Relaxed structures from a DFT study of Ga on Si's site next to interstitial Cr in Si (Fd-3m)

They can include metastable forms and reference structures, such as a clean host or a free molecule. Learned potentials proposed many of the starting structures, and made any amorphous part.

A periodic cell (CrGaSi511, charge +1, net moment 4 μB), relaxed in r2SCAN:
513
Lattice="21.7769 0 0 0 0 21.7769 0 -21.7769 0" pbc="T T T"
Si -0.002 -16.331 -0.002
Si 10.888 -16.331 -0.001
Si 16.332 -16.331 -0.002
Si 2.72 -13.609 -0.002
Si 8.165 -13.609 -0.001
Si 13.61 -13.611 -0.002
Si 19.054 -13.61 -0.001
Si 0 -10.888 -0.001
Si 5.442 -10.888 -0.001
Si 16.332 -10.889 -0.001
Si 2.721 -8.165 -0.001
Si 8.163 -8.165 0.002
Si 19.055 -8.167 -0.002
Si -0.002 -5.444 -0.002
Si 5.446 -5.442 0.005
Si 10.886 -5.441 0.001
Si 8.166 -2.719 -0.001
Si 10.888 0 0.001
Si 6.798 -20.388 1.333
Si 4.057 -1.354 1.336
Si 1.354 -20.411 1.356
Si 12.249 -20.413 1.358
Si 17.694 -20.414 1.359
Si 4.078 -17.687 1.356
Si 9.526 -17.692 1.359
Si 14.971 -17.692 1.359
Si 20.413 -17.691 1.358
Si 1.358 -14.969 1.358
Si 6.804 -14.971 1.359
Si 12.249 -14.971 1.36
Si 17.693 -14.971 1.359
Si 14.972 -12.252 1.358
Si 4.082 -12.249 1.36
Si 9.526 -12.249 1.361
Si 20.416 -12.249 1.359
Si 1.361 -9.527 1.36
Si 6.802 -9.527 1.361
Si 12.254 -9.536 1.353
Si 17.696 -9.529 1.358
Si 4.08 -6.802 1.361
Si 9.525 -6.799 1.364
Si 14.979 -6.811 1.354
Si 20.416 -6.806 1.358
Si 1.357 -4.082 1.358
Si 6.806 -4.073 1.367
Si 12.251 -4.081 1.357
Si 17.697 -4.083 1.358
Si 9.522 -1.359 1.364
Si 14.976 -1.359 1.357
Si 20.415 -1.359 1.358
Si 2.712 -21.771 2.716
Si 13.62 -21.768 2.713
Si 19.056 -21.774 2.719
Si 8.158 -21.739 2.686
Si 10.888 -19.055 2.722
Si 16.335 -19.051 2.719
Si 21.773 -19.05 2.719
Si 5.439 -19.047 2.716
Si 2.719 -16.328 2.719
Si 8.165 -16.332 2.72
Si 13.61 -16.332 2.72
Si 19.054 -16.33 2.72
Si -0.001 -13.609 2.721
Si 5.443 -13.61 2.72
Si 10.887 -13.611 2.721
Si 16.333 -13.612 2.721
Si 2.72 -10.889 2.721
Si 8.163 -10.889 2.722
Si 13.612 -10.893 2.721
Si 19.055 -10.89 2.721
Si -0.002 -8.167 2.72
Si 5.438 -8.167 2.72
Si 10.881 -8.181 2.709
Si 16.338 -8.168 2.721
Si 2.718 -5.443 2.722
Si 8.161 -5.44 2.738
Si 13.625 -5.436 2.711
Si 19.057 -5.444 2.72
Si 5.406 -2.715 2.691
Si 10.9 -2.714 2.726
Si 16.339 -2.719 2.717
Si 21.774 -2.721 2.719
Si 12.318 -6.878 4.043
Si 6.717 -1.266 3.988
Si 4.057 -20.391 4.076
Si 9.523 -20.417 4.081
Si 14.976 -20.411 4.082
Si 20.415 -20.413 4.081
Si 1.351 -17.683 4.08
Si 6.803 -17.692 4.08
Si 12.249 -17.693 4.082
Si 17.694 -17.691 4.082
Si 4.082 -14.971 4.082
Si 9.526 -14.972 4.082
Si 14.971 -14.972 4.082
Si 20.414 -14.97 4.082
Si 1.36 -12.25 4.082
Si 6.804 -12.251 4.083
Si 12.249 -12.252 4.082
Si 17.698 -12.256 4.081
Si 4.079 -9.528 4.084
Si 9.527 -9.531 4.085
Si 14.991 -9.547 4.078
Si 20.416 -9.53 4.082
Si 1.357 -6.806 4.082
Si 6.79 -6.802 4.085
Si 17.699 -6.808 4.081
Si 4.077 -4.079 4.083
Si 9.584 -4.113 4.079
Si 14.985 -4.085 4.08
Si 20.416 -4.083 4.081
Si 1.356 -1.358 4.08
Si 12.266 -1.352 4.076
Si 17.697 -1.359 4.082
Si 16.339 -21.772 5.441
Si 21.775 -21.774 5.443
Si 5.407 -21.746 5.437
Si 8.166 -19.053 5.441
Si 13.615 -19.05 5.441
Si 19.056 -19.052 5.443
Si 2.706 -19.039 5.443
Si 5.443 -16.332 5.443
Si 10.888 -16.332 5.443
Si 16.333 -16.331 5.443
Si 21.773 -16.327 5.444
Si 2.722 -13.61 5.443
Si 8.165 -13.612 5.443
Si 13.61 -13.612 5.444
Si 19.055 -13.614 5.444
Si 5.443 -10.888 5.442
Si 10.888 -10.892 5.444
Si 16.343 -10.9 5.446
Si 21.772 -10.894 5.443
Si 2.707 -8.177 5.443
Si 8.156 -8.162 5.434
Si 19.057 -8.169 5.444
Si 10.983 -5.514 5.387
Si 16.343 -5.445 5.443
Si 21.774 -5.445 5.443
Si 2.714 -2.721 5.443
Si 13.629 -2.709 5.431
Si 19.057 -2.721 5.443
Ga 8.011 -2.629 5.357
Si 10.903 0.001 5.437
Si 13.645 -8.199 5.456
Si 5.418 -5.46 5.45
Cr 9.498 -4.026 6.746
Si 1.358 -20.413 6.804
Si 6.806 -20.421 6.795
Si 12.253 -20.408 6.804
Si 17.697 -20.413 6.806
Si 4.083 -17.695 6.803
Si 9.526 -17.693 6.803
Si 14.973 -17.691 6.806
Si 20.416 -17.691 6.805
Si 1.362 -14.972 6.805
Si 6.804 -14.972 6.804
Si 12.249 -14.972 6.805
Si 17.692 -14.972 6.805
Si 9.527 -12.253 6.805
Si 14.972 -12.252 6.805
Si 20.414 -12.254 6.806
Si 4.083 -12.249 6.806
Si 1.351 -9.535 6.806
Si 6.806 -9.529 6.807
Si 12.25 -9.535 6.805
Si 17.698 -9.531 6.805
Si 4.058 -6.817 6.805
Si 9.524 -6.814 6.807
Si 14.987 -6.809 6.805
Si 20.416 -6.807 6.805
Si 1.355 -4.083 6.805
Si 6.75 -4.111 6.83
Si 12.292 -4.078 6.801
Si 17.7 -4.083 6.805
Si 4.077 -1.362 6.8
Si 9.582 -1.352 6.831
Si 14.985 -1.358 6.807
Si 20.416 -1.359 6.805
Si 13.625 -21.765 8.158
Si 19.057 -21.774 8.166
Si -0.001 -19.053 8.166
Si 5.446 -19.059 8.164
Si 10.886 -19.054 8.164
Si 16.336 -19.051 8.165
Si 2.724 -16.333 8.166
Si 8.165 -16.333 8.165
Si 13.609 -16.333 8.166
Si 19.054 -16.332 8.166
Si 0 -13.613 8.166
Si 5.444 -13.611 8.165
Si 10.888 -13.612 8.166
Si 16.332 -13.612 8.167
Si 2.716 -10.894 8.165
Si 8.167 -10.891 8.166
Si 13.612 -10.892 8.17
Si 19.056 -10.892 8.168
Si 5.424 -8.181 8.159
Si 10.9 -8.163 8.172
Si 16.341 -8.171 8.17
Si 21.773 -8.17 8.167
Si 8.094 -5.507 8.225
Si 13.628 -5.451 8.173
Si 2.71 -5.447 8.169
Si 19.058 -5.445 8.168
Si 5.419 -2.729 8.181
Si 10.982 -2.663 8.232
Si 16.343 -2.721 8.167
Si 21.774 -2.721 8.167
Si 2.719 0 8.165
Si 8.163 -0.013 8.163
Si 4.081 -20.416 9.524
Si 9.525 -20.417 9.522
Si 14.979 -20.409 9.533
Si 20.416 -20.413 9.529
Si 1.361 -17.693 9.527
Si 6.804 -17.695 9.525
Si 12.248 -17.693 9.527
Si 17.695 -17.691 9.529
Si 4.083 -14.972 9.527
Si 9.526 -14.973 9.527
Si 14.97 -14.973 9.528
Si 20.415 -14.972 9.528
Si 1.358 -12.253 9.529
Si 6.804 -12.251 9.528
Si 12.249 -12.253 9.529
Si 17.693 -12.252 9.528
Si 4.073 -9.537 9.533
Si 9.527 -9.529 9.525
Si 14.975 -9.53 9.528
Si 20.415 -9.531 9.53
Si 1.354 -6.808 9.531
Si 12.263 -6.808 9.529
Si 17.7 -6.808 9.53
Si 4.059 -4.083 9.538
Si 9.525 -4.085 9.532
Si 14.987 -4.083 9.531
Si 20.416 -4.083 9.529
Si 1.357 -1.359 9.528
Si 6.791 -1.362 9.522
Si 17.699 -1.359 9.53
Si 6.758 -6.861 9.583
Si 12.316 -1.32 9.599
Si 5.439 -21.775 10.889
Si 10.881 -21.762 10.904
Si 2.721 -19.054 10.887
Si 8.163 -19.056 10.888
Si 13.61 -19.051 10.889
Si 19.055 -19.053 10.889
Si 0 -16.333 10.888
Si 5.444 -16.333 10.888
Si 10.887 -16.333 10.888
Si 16.332 -16.332 10.889
Si 2.721 -13.613 10.889
Si 8.166 -13.611 10.888
Si 13.611 -13.612 10.89
Si 19.055 -13.611 10.889
Si -0.001 -10.891 10.89
Si 5.442 -10.893 10.89
Si 10.891 -10.889 10.888
Si 16.334 -10.891 10.89
Si 2.717 -8.168 10.89
Si 8.172 -8.188 10.91
Si 13.618 -8.171 10.893
Si 19.057 -8.17 10.892
Si 10.9 -5.45 10.883
Si 5.424 -5.437 10.903
Si 16.34 -5.448 10.893
Si 21.773 -5.445 10.892
Si 2.707 -2.721 10.899
Si 8.157 -2.712 10.881
Si 13.644 -2.733 10.919
Si 19.057 -2.722 10.891
Si -0.002 0.002 10.889
Si 16.338 0.001 10.89
Si 1.361 -20.415 12.249
Si 6.802 -20.416 12.249
Si 4.082 -17.694 12.248
Si 9.527 -17.694 12.249
Si 20.416 -17.692 12.25
Si 1.36 -14.972 12.25
Si 6.805 -14.972 12.249
Si 9.526 -12.249 12.249
Si 6.807 -4.085 12.25
Si 4.079 -1.361 12.25
Si 12.254 -20.407 12.259
Si 17.696 -20.413 12.252
Si 14.972 -17.692 12.251
Si 12.249 -14.972 12.25
Si 17.693 -14.971 12.25
Si 4.081 -12.253 12.251
Si 14.971 -12.251 12.25
Si 20.415 -12.251 12.25
Si 1.359 -9.53 12.252
Si 6.8 -9.541 12.263
Si 12.25 -9.528 12.25
Si 17.693 -9.529 12.251
Si 4.073 -6.81 12.259
Si 9.527 -6.803 12.25
Si 14.975 -6.806 12.252
Si 20.415 -6.807 12.253
Si 1.352 -4.084 12.257
Si 12.25 -4.083 12.255
Si 17.698 -4.083 12.253
Si 9.527 -1.364 12.251
Si 14.99 -1.356 12.268
Si 20.416 -1.36 12.252
Si 0 -19.054 13.61
Si 5.442 -19.054 13.61
Si 10.887 -19.05 13.615
Si 16.332 -19.054 13.611
Si 2.721 -16.333 13.61
Si 8.165 -16.333 13.61
Si 13.61 -16.332 13.611
Si 19.054 -16.332 13.61
Si -0.001 -13.611 13.611
Si 5.444 -13.612 13.611
Si 10.888 -13.61 13.61
Si 16.332 -13.611 13.611
Si 2.721 -10.889 13.612
Si 8.167 -10.895 13.617
Si 13.611 -10.889 13.612
Si 19.054 -10.889 13.612
Si -0.001 -8.167 13.613
Si 5.442 -8.168 13.615
Si 10.891 -8.165 13.61
Si 16.334 -8.168 13.613
Si 2.716 -5.443 13.616
Si 8.167 -5.443 13.612
Si 13.611 -5.448 13.613
Si 19.056 -5.446 13.614
Si 5.444 -2.72 13.609
Si 10.887 -2.722 13.614
Si 16.343 -2.724 13.621
Si 21.772 -2.721 13.616
Si 2.721 0.001 13.611
Si 8.163 0 13.61
Si 13.612 0.001 13.615
Si 19.055 0.001 13.612
Si 4.082 -20.415 14.972
Si 9.526 -20.416 14.971
Si 14.972 -20.413 14.974
Si 20.416 -20.414 14.971
Si 1.36 -17.693 14.97
Si 6.804 -17.693 14.971
Si 12.25 -17.691 14.974
Si 17.693 -17.693 14.972
Si 4.081 -14.972 14.971
Si 9.527 -14.971 14.971
Si 14.971 -14.971 14.972
Si 20.415 -14.971 14.972
Si 6.803 -12.252 14.975
Si 1.36 -12.25 14.972
Si 12.249 -12.249 14.972
Si 17.693 -12.25 14.972
Si 4.081 -9.529 14.975
Si 9.526 -9.526 14.971
Si 14.971 -9.528 14.973
Si 20.415 -9.528 14.973
Si 1.358 -6.807 14.976
Si 6.804 -6.806 14.973
Si 12.249 -6.806 14.975
Si 17.693 -6.806 14.974
Si 4.084 -4.083 14.971
Si 9.527 -4.083 14.974
Si 14.971 -4.083 14.974
Si 20.414 -4.083 14.976
Si 1.36 -1.36 14.972
Si 6.804 -1.361 14.973
Si 12.249 -1.36 14.973
Si 17.698 -1.359 14.978
Si 2.72 -19.053 16.331
Si 8.165 -19.054 16.331
Si 13.61 -19.053 16.334
Si 19.054 -19.054 16.332
Si -0.001 -16.332 16.332
Si 5.443 -16.331 16.331
Si 10.888 -16.331 16.333
Si 16.332 -16.332 16.332
Si 2.721 -13.61 16.332
Si 8.166 -13.61 16.332
Si 13.61 -13.61 16.332
Si 19.054 -13.61 16.332
Si -0.001 -10.888 16.333
Si 5.444 -10.889 16.334
Si 10.888 -10.887 16.332
Si 16.332 -10.889 16.333
Si 2.721 -8.167 16.335
Si 8.166 -8.166 16.333
Si 13.61 -8.167 16.334
Si 19.054 -8.166 16.334
Si -0.001 -5.444 16.335
Si 5.444 -5.443 16.333
Si 10.888 -5.444 16.334
Si 16.331 -5.445 16.334
Si 2.723 -2.721 16.332
Si 8.165 -2.721 16.334
Si 13.61 -2.722 16.334
Si 19.054 -2.722 16.336
Si -0.001 0.002 16.331
Si 5.443 0.002 16.332
Si 10.887 0.001 16.333
Si 16.332 0.001 16.334
Si 1.359 -20.413 17.691
Si 6.804 -20.414 17.693
Si 12.249 -20.415 17.693
Si 17.693 -20.414 17.693
Si 4.081 -17.691 17.691
Si 9.526 -17.693 17.692
Si 14.971 -17.692 17.694
Si 20.414 -17.692 17.693
Si 1.359 -14.971 17.693
Si 6.803 -14.968 17.69
Si 12.249 -14.971 17.693
Si 17.693 -14.971 17.693
Si 4.081 -12.249 17.694
Si 9.527 -12.248 17.694
Si 14.971 -12.25 17.693
Si 20.415 -12.249 17.693
Si 1.36 -9.528 17.694
Si 6.805 -9.526 17.694
Si 12.249 -9.527 17.695
Si 17.693 -9.528 17.694
Si 4.083 -6.805 17.694
Si 9.526 -6.804 17.695
Si 14.97 -6.806 17.695
Si 20.415 -6.806 17.695
Si 1.362 -4.083 17.693
Si 6.804 -4.082 17.694
Si 12.248 -4.082 17.695
Si 17.692 -4.083 17.694
Si 4.082 -1.36 17.693
Si 9.526 -1.36 17.694
Si 14.971 -1.36 17.694
Si 20.414 -1.359 17.691
Si 8.166 -16.326 19.048
Si 21.773 -2.722 19.048
Si 2.719 -21.774 19.05
Si -0.002 -19.053 19.053
Si 5.442 -19.051 19.05
Si 10.888 -19.054 19.054
Si 16.332 -19.053 19.054
Si 2.721 -16.331 19.053
Si 13.61 -16.331 19.053
Si 19.054 -16.331 19.054
Si -0.001 -13.61 19.054
Si 5.443 -13.609 19.053
Si 10.888 -13.61 19.053
Si 16.332 -13.61 19.054
Si 2.721 -10.888 19.055
Si 8.165 -10.887 19.056
Si 13.61 -10.889 19.054
Si 19.054 -10.888 19.054
Si 0 -8.166 19.055
Si 5.444 -8.165 19.056
Si 10.887 -8.165 19.055
Si 16.332 -8.167 19.054
Si 2.724 -5.444 19.055
Si 8.165 -5.443 19.055
Si 13.609 -5.443 19.055
Si 19.054 -5.444 19.054
Si 5.443 -2.72 19.055
Si 10.888 -2.721 19.055
Si 16.332 -2.721 19.054
Si 8.165 0.002 19.054
Si 13.61 0.002 19.054
Si 19.054 0.002 19.052
Si 4.079 -20.411 20.409
Si 9.526 -20.414 20.415
Si 14.971 -20.414 20.414
Si 20.413 -20.413 20.413
Si 1.359 -17.691 20.413
Si 6.802 -17.682 20.404
Si 12.249 -17.692 20.414
Si 17.692 -17.692 20.414
Si 4.081 -14.969 20.413
Si 9.526 -14.97 20.415
Si 14.971 -14.971 20.414
Si 20.414 -14.97 20.414
Si 12.25 -12.251 20.413
Si 1.36 -12.248 20.415
Si 6.804 -12.249 20.415
Si 17.693 -12.249 20.415
Si 4.082 -9.526 20.416
Si 9.527 -9.526 20.417
Si 14.972 -9.529 20.414
Si 20.416 -9.528 20.415
Si 1.361 -6.805 20.415
Si 6.804 -6.803 20.418
Si 12.248 -6.805 20.416
Si 17.695 -6.807 20.414
Si 4.084 -4.081 20.417
Si 9.525 -4.081 20.416
Si 14.972 -4.084 20.414
Si 20.415 -4.083 20.413
Si 1.351 -1.358 20.405
Si 6.803 -1.358 20.415
Si 12.249 -1.36 20.415
Si 17.694 -1.36 20.413
Si 5.439 -21.771 21.769
Si 16.335 -21.774 21.773
Si 21.773 -21.774 21.772
Si 2.719 -19.052 21.774
Si 13.611 -19.052 21.774
Si 19.054 -19.052 21.774
Si 8.165 -19.037 21.759
Si 5.442 -16.328 21.773
Si 10.887 -10.893 21.773
Si 13.61 -8.167 21.774
Si 16.336 -5.443 21.773
Si 2.706 -2.721 21.761
Si 13.614 -2.719 21.774
Si 19.056 -2.72 21.773
